Within LAK, Ge4 Lu3 (Cmcm, orthorhombic) (r2SCAN-relaxed structure, a < b < c) is found to have a specific Sharvin conductance, (111) plane of 0.311 ×10¹⁵ S/m². Pd1 Sr1 Tl2 (Cmcm, orthorhombic) (structure optimized with r2SCAN, axes chosen so that b > c > a) was studied in hybrid DFT (HSE06), where its specific Sharvin conductance, (001) plane equals 0.453 ×10¹⁵ S/m², its specific Sharvin conductance, (100) plane equals 0.524 ×10¹⁵ S/m², its specific Sharvin conductance, (010) plane equals 0.401 ×10¹⁵ S/m², its specific Sharvin conductance, (110) plane equals 0.513 ×10¹⁵ S/m², its specific Sharvin conductance, (101) plane equals 0.508 ×10¹⁵ S/m² and its specific Sharvin conductance, (011) plane equals 0.457 ×10¹⁵ S/m². SrZn2 (Imma) (r2SCAN structure, axes a < c < b) was studied in DFT-PBEsol, where its specific Sharvin conductance, (111) plane equals 0.392 ×10¹⁵ S/m². Within DFT-PBEsol, Pb1 S2 Ta1 (P63/mmc, hexagonal) (geometry optimized at the r²SCAN level) is found to have a specific Sharvin conductance, (0001) plane of 0.152 ×10¹⁵ S/m², a specific Sharvin conductance, (10-10) plane of 0.408 ×10¹⁵ S/m², a specific Sharvin conductance, (11-20) plane of 0.390 ×10¹⁵ S/m² and a specific Sharvin conductance, (10-11) plane of 0.411 ×10¹⁵ S/m². B19 WIr (structure optimized with r2SCAN, axes chosen so that c > a > b) was studied in hybrid DFT (HSE06), where its specific Sharvin conductance, (001) plane equals 0.753 ×10¹⁵ S/m², its specific Sharvin conductance, (100) plane equals 0.976 ×10¹⁵ S/m², its specific Sharvin conductance, (010) plane equals 0.985 ×10¹⁵ S/m², its specific Sharvin conductance, (110) plane equals 1.03 ×10¹⁵ S/m², its specific Sharvin conductance, (101) plane equals 0.918 ×10¹⁵ S/m² and its specific Sharvin conductance, (011) plane equals 0.970 ×10¹⁵ S/m². Ca1 Ge2 Pt2 (P4/nmm, tetragonal) (geometry optimized at the r²SCAN level) was studied in DFT-PBEsol, where its specific Sharvin conductance, (001) plane equals 0.182 ×10¹⁵ S/m², its specific Sharvin conductance, (100) plane equals 0.696 ×10¹⁵ S/m², its specific Sharvin conductance, (110) plane equals 0.694 ×10¹⁵ S/m², its specific Sharvin conductance, (101) plane equals 0.647 ×10¹⁵ S/m² and its specific Sharvin conductance, (111) plane equals 0.666 ×10¹⁵ S/m². Hf1 Sb2 (Pnnm, orthorhombic) (geometry optimized at the r²SCAN level, axis convention c < a < b) was studied in r2SCAN + SOC, where its specific Sharvin conductance, (111) plane equals 0.0880 ×10¹⁵ S/m². Within hybrid DFT (HSE06), CrB-type TaB (remark: not checked against measurements) is found to have a specific Sharvin conductance, (001) plane of 0.555 ×10¹⁵ S/m², a specific Sharvin conductance, (100) plane of 0.439 ×10¹⁵ S/m², a specific Sharvin conductance, (010) plane of 0.546 ×10¹⁵ S/m², a specific Sharvin conductance, (110) plane of 0.456 ×10¹⁵ S/m², a specific Sharvin conductance, (101) plane of 0.484 ×10¹⁵ S/m² and a specific Sharvin conductance, (011) plane of 0.556 ×10¹⁵ S/m². Within hybrid DFT (HSE06), Nb5 Sb4 (I4/m, tetragonal) (geometry optimized at the r²SCAN level) is found to have a specific Sharvin conductance, (001) plane of 0.331 ×10¹⁵ S/m², a specific Sharvin conductance, (100) plane of 0.275 ×10¹⁵ S/m², a specific Sharvin conductance, (110) plane of 0.253 ×10¹⁵ S/m², a specific Sharvin conductance, (101) plane of 0.326 ×10¹⁵ S/m² and a specific Sharvin conductance, (111) plane of 0.321 ×10¹⁵ S/m². CrB-type HfAl was studied in r2SCAN + SOC (remark: not checked against measurements), where its specific Sharvin conductance, (111) plane equals 0.724 ×10¹⁵ S/m² and its average Sharvin conductance per unit area over all plane orientations equals 0.588 ×10¹⁵ S/m². Within hybrid DFT (HSE06), Ge5 Ru3 Y2 (Ibam, orthorhombic) (geometry optimized at the r²SCAN level, axis convention c < a < b) (remark: this method found a gap on its coarse mesh, which may be false) is found to have a specific Sharvin conductance, (001) plane of 0.124 ×10¹⁵ S/m², a specific Sharvin conductance, (100) plane of 0.0815 ×10¹⁵ S/m², a specific Sharvin conductance, (010) plane of 0.0392 ×10¹⁵ S/m², a specific Sharvin conductance, (110) plane of 0.0706 ×10¹⁵ S/m², a specific Sharvin conductance, (101) plane of 0.118 ×10¹⁵ S/m² and a specific Sharvin conductance, (011) plane of 0.113 ×10¹⁵ S/m². Within DFT (r2SCAN), Bi2 Nb3 S6 (P63/mcm, hexagonal) (geometry optimized at the r²SCAN level) is found to have a specific Sharvin conductance, (0001) plane of 0.130 ×10¹⁵ S/m², a specific Sharvin conductance, (10-10) plane of 0.232 ×10¹⁵ S/m², a specific Sharvin conductance, (11-20) plane of 0.234 ×10¹⁵ S/m² and a specific Sharvin conductance, (10-11) plane of 0.235 ×10¹⁵ S/m². Within DFT (r2SCAN), Hg3 Zr1 (Pm-3m, cubic) (geometry optimized at the r²SCAN level) (remark: the lattice has imaginary phonons at 295 K in one or more functionals) is found to have a specific Sharvin conductance, (001) plane of 0.616 ×10¹⁵ S/m², a specific Sharvin conductance, (110) plane of 0.654 ×10¹⁵ S/m² and a specific Sharvin conductance, (111) plane of 0.663 ×10¹⁵ S/m². AlB2-type VB2 (P6/mmm, hexagonal) (geometry optimized at the r²SCAN level) was studied in DFT (r2SCAN), where its specific Sharvin conductance, (0001) plane equals 1.17 ×10¹⁵ S/m², its specific Sharvin conductance, (10-10) plane equals 0.978 ×10¹⁵ S/m², its specific Sharvin conductance, (11-20) plane equals 0.981 ×10¹⁵ S/m² and its specific Sharvin conductance, (10-11) plane equals 1.04 ×10¹⁵ S/m². Within LAK, In3 Ir1 (Pnma, orthorhombic) (geometry optimized at the r²SCAN level, axis convention c < a < b) is found to have a specific Sharvin conductance, (111) plane of 0.327 ×10¹⁵ S/m². fluorite-type NiSi2 (geometry optimized at the r²SCAN level) was studied in LAK, where its specific Sharvin conductance, (001) plane equals 0.492 ×10¹⁵ S/m², its specific Sharvin conductance, (110) plane equals 0.521 ×10¹⁵ S/m² and its specific Sharvin conductance, (111) plane equals 0.550 ×10¹⁵ S/m². Within hybrid DFT (HSE06), Ag2 Si2 Sr1 (I4/mmm, tetragonal) (remark: not checked against measurements) is found to have a specific Sharvin conductance, (001) plane of 0.535 ×10¹⁵ S/m², a specific Sharvin conductance, (100) plane of 0.450 ×10¹⁵ S/m², a specific Sharvin conductance, (110) plane of 0.450 ×10¹⁵ S/m², a specific Sharvin conductance, (101) plane of 0.466 ×10¹⁵ S/m², a specific Sharvin conductance, (111) plane of 0.455 ×10¹⁵ S/m² and an average Sharvin conductance per unit area over all plane orientations of 0.483 ×10¹⁵ S/m². Within DFT-PBEsol, Ir1 Zr1 (Cmcm, orthorhombic) (remark: not checked against measurements) is found to have a specific Sharvin conductance, (111) plane of 0.563 ×10¹⁵ S/m² and an average Sharvin conductance per unit area over all plane orientations of 0.450 ×10¹⁵ S/m². Within hybrid DFT (HSE06), Au3Zn (Cmce) (r2SCAN structure, axes c < b < a) is found to have a specific Sharvin conductance, (111) plane of 0.378 ×10¹⁵ S/m². α-MoGe2 (structure optimized with r2SCAN, axes chosen so that c > a > b) was studied in hybrid DFT (HSE06) (remark: its Fermi surface is small, so slight doping could change this greatly), where its specific Sharvin conductance, (001) plane equals 0.0399 ×10¹⁵ S/m², its specific Sharvin conductance, (100) plane equals 0.0447 ×10¹⁵ S/m², its specific Sharvin conductance, (010) plane equals 0.0403 ×10¹⁵ S/m², its specific Sharvin conductance, (110) plane equals 0.0414 ×10¹⁵ S/m², its specific Sharvin conductance, (101) plane equals 0.0443 ×10¹⁵ S/m² and its specific Sharvin conductance, (011) plane equals 0.0409 ×10¹⁵ S/m². Within hybrid DFT (HSE06), As2 Cs1 Ru2 (I4/mmm, tetragonal) (geometry optimized at the r²SCAN level) is found to have a specific Sharvin conductance, (001) plane of 0.125 ×10¹⁵ S/m², a specific Sharvin conductance, (100) plane of 0.379 ×10¹⁵ S/m², a specific Sharvin conductance, (110) plane of 0.390 ×10¹⁵ S/m², a specific Sharvin conductance, (101) plane of 0.373 ×10¹⁵ S/m² and a specific Sharvin conductance, (111) plane of 0.388 ×10¹⁵ S/m². ScOsGe (P-62m) (r2SCAN structure) was studied in hybrid DFT (HSE06), where its specific Sharvin conductance, (0001) plane equals 0.369 ×10¹⁵ S/m², its specific Sharvin conductance, (10-10) plane equals 0.0507 ×10¹⁵ S/m², its specific Sharvin conductance, (11-20) plane equals 0.0510 ×10¹⁵ S/m² and its specific Sharvin conductance, (10-11) plane equals 0.320 ×10¹⁵ S/m². Sr2GeN2 (Cmce) (r2SCAN structure, axes a < b < c) was studied in DFT-PBEsol (remark: its Fermi surface is small, so slight doping could change this greatly), where its specific Sharvin conductance, (111) plane equals 0.0303 ×10¹⁵ S/m². Within LAK, CaNi2P2 (I4/mmm) (r2SCAN structure) is found to have a specific Sharvin conductance, (001) plane of 0.660 ×10¹⁵ S/m², a specific Sharvin conductance, (100) plane of 0.575 ×10¹⁵ S/m², a specific Sharvin conductance, (110) plane of 0.570 ×10¹⁵ S/m², a specific Sharvin conductance, (101) plane of 0.594 ×10¹⁵ S/m² and a specific Sharvin conductance, (111) plane of 0.574 ×10¹⁵ S/m². Within LAK, In1 Pt1 Y1 (P-62m, hexagonal) (geometry optimized at the r²SCAN level) is found to have a specific Sharvin conductance, (0001) plane of 0.626 ×10¹⁵ S/m², a specific Sharvin conductance, (10-10) plane of 0.376 ×10¹⁵ S/m², a specific Sharvin conductance, (11-20) plane of 0.381 ×10¹⁵ S/m² and a specific Sharvin conductance, (10-11) plane of 0.612 ×10¹⁵ S/m². Within DFT-PBEsol, hcp Zn (remark: not checked against measurements) is found to have a specific Sharvin conductance, (0001) plane of 0.882 ×10¹⁵ S/m², a specific Sharvin conductance, (10-10) plane of 0.724 ×10¹⁵ S/m², a specific Sharvin conductance, (11-20) plane of 0.772 ×10¹⁵ S/m², a specific Sharvin conductance, (10-11) plane of 0.791 ×10¹⁵ S/m² and an average Sharvin conductance per unit area over all plane orientations of 0.822 ×10¹⁵ S/m². Ga12 Pd1 Y4 (Im-3m, cubic) (geometry optimized at the r²SCAN level) was studied in DFT (r2SCAN), where its specific Sharvin conductance, (001) plane equals 0.287 ×10¹⁵ S/m², its specific Sharvin conductance, (110) plane equals 0.286 ×10¹⁵ S/m² and its specific Sharvin conductance, (111) plane equals 0.292 ×10¹⁵ S/m². Ca2MgPt2 (Immm) was studied in DFT-PBEsol (remark: not checked against measurements), where its specific Sharvin conductance, (111) plane equals 0.549 ×10¹⁵ S/m² and its average Sharvin conductance per unit area over all plane orientations equals 0.516 ×10¹⁵ S/m². Within hybrid DFT (HSE06), Al3 Os2 (I4/mmm, tetragonal) (geometry optimized at the r²SCAN level) is found to have a specific Sharvin conductance, (001) plane of 0.223 ×10¹⁵ S/m², a specific Sharvin conductance, (100) plane of 0.483 ×10¹⁵ S/m², a specific Sharvin conductance, (110) plane of 0.504 ×10¹⁵ S/m², a specific Sharvin conductance, (101) plane of 0.475 ×10¹⁵ S/m² and a specific Sharvin conductance, (111) plane of 0.500 ×10¹⁵ S/m². Within hybrid DFT (HSE06), As2 Hf3 (Pnma, orthorhombic) (relaxed using the r2SCAN functional, b the shortest axis and a the longest) is found to have a specific Sharvin conductance, (001) plane of 0.237 ×10¹⁵ S/m², a specific Sharvin conductance, (100) plane of 0.208 ×10¹⁵ S/m², a specific Sharvin conductance, (010) plane of 0.211 ×10¹⁵ S/m², a specific Sharvin conductance, (110) plane of 0.212 ×10¹⁵ S/m², a specific Sharvin conductance, (101) plane of 0.222 ×10¹⁵ S/m² and a specific Sharvin conductance, (011) plane of 0.219 ×10¹⁵ S/m². Within r2SCAN + SOC, Al2 B2 Ru3 (Cmmm, orthorhombic) (geometry optimized at the r²SCAN level, axis convention c < a < b) is found to have a specific Sharvin conductance, (001) plane of 0.573 ×10¹⁵ S/m², a specific Sharvin conductance, (100) plane of 0.556 ×10¹⁵ S/m², a specific Sharvin conductance, (010) plane of 0.355 ×10¹⁵ S/m², a specific Sharvin conductance, (110) plane of 0.549 ×10¹⁵ S/m², a specific Sharvin conductance, (101) plane of 0.549 ×10¹⁵ S/m² and a specific Sharvin conductance, (011) plane of 0.571 ×10¹⁵ S/m². LiMgAuSn (F-43m) (r2SCAN structure) was studied in DFT (r2SCAN) (remark: the lattice has imaginary phonons at 295 K in one or more functionals), where its specific Sharvin conductance, (001) plane equals 0.235 ×10¹⁵ S/m², its specific Sharvin conductance, (110) plane equals 0.235 ×10¹⁵ S/m² and its specific Sharvin conductance, (111) plane equals 0.243 ×10¹⁵ S/m².